First-principles data

Task: estimate the RPA@r²SCAN result for W₃Te₂S₄ (space group No. 1).
Answer: excess enthalpy over a mechanical mixture of R3m WS₂ and R3m WTe₂ 23.49 meV/atom